Simulation summary

Compound  Symmetry  Theory  Shear elastic modulus [GPa]  Tensile modulus [GPa]
V6PdGe  Pm-3  r2SCAN  86  219
Pr4Te3I  I4/mmm  r2SCAN  18  50